When the initial uptake of pentakis(dimethylamido)tantalum after the inhibitor acetylacetone (enol) (100 Pa; a layer with a one-molecule gap in each cell wherever it stays) on bare W(110) vs. methylated a-SiO$_2$ as a SiOCH model (2.8 nm⁻² Si-CH$_3$, 1.4 nm⁻² OH) (p$_{precursor}$ = 10 Pa) is calculated with transition-state theory on r2SCAN+rVV10 (no better than guessing on published processes) (remark: this method missed its lab check on sticking probabilities; first steps on ideal surfaces, not a film's selectivity; one patch of a glass that a learned potential made; the limits are for a further step that takes 1 s or no time; the slab may have a lower form; this approach missed its lab check on selectivity; uptake on W(110) is rough), the lower limit of log10 of the uptake-rate ratio W(110)/SiOCH at 350 °C is -14.4 and the upper bound for the uptake rate on W(110) relative to that on SiOCH, as log10, at 350 °C is -12.4.